Computed values

Formula	Symmetry	Theory	Result	expt.
cesium metavanadate	Pbcm, no. 57	HSE06	calculated VBM–CBM gap 4.71 eV	optical gap 3.37 eV (powder, indirect transition, Tauc plot)
LiPd4InGe	P4/mmm, no. 123	r2SCAN	electron-phonon resistivity at room temperature along the direction of highest conductivity 4.70 micro-ohm cm; maximum-to-minimum directional resistivity ratio 2.07; phonon-limited resistivity at 77 K from the Ziman formula (r2SCAN) 1.26 micro-ohm cm; r2SCAN relative temperature coefficient of the electron-phonon resistivity, d(ln ρ)/dT, at room temperature 0.36 % per K; r2SCAN Drude scattering time τ at room temperature 23.1 fs; r2SCAN plasma frequency 5.44 eV	-
Tl2Ge2Te3	C2, no. 5	r²SCAN+rVV10	density 6.92 g/cm³; atomization energy per atom 3.01 eV atom⁻¹	-
UO2Br2	Cmmm	HSE06	calculated VBM–CBM gap 2.98 eV	-
Cu2SbAsS4	P21/m	r2SCAN	density 4.64 g/cm³; atomization energy per atom 3.38 eV atom⁻¹	-
SrHgTi2O6	Pmc21	r2SCAN	density 6.72 g/cm³; ΔE vs. competing phases 48 meV/atom; atomization energy per atom 5.62 eV atom⁻¹	-
ScAl3O3N2	P6_3/mmc, no. 194	r2SCAN	mean atomic volume 10.4 Å3/atom	-
MgTeCl6	P-31c	r²SCAN+rVV10 with independent particles and G0W0's gap, at long wavelengths	zero-frequency birefringence at the independent-particle level 0.040; index of refraction n(λ → ∞) at the independent-particle level 1.99	-
Ag2ZnCl4	Pmn2_1, no. 31	r²SCAN+rVV10	ΔHf -0.96 eV atom⁻¹	-
HfBrCl4	P-1, no. 2	optB86b-vdW	ΔHf -1.67 eV atom⁻¹	-
TiGeO4	P2_12_12, no. 18	r²SCAN, of the electrons alone, at long wavelengths	optical refractive index 2.360; linear birefringence 0.111	-
SrHg2	P6/mmm, no. 191	r2SCAN	density 9.45 g/cm³; ΔE vs. competing phases -55 meV/atom; atomization energy per atom 1.47 eV atom⁻¹; electronic density of states at the Fermi level N(EF) 0.54 per eV per atom	-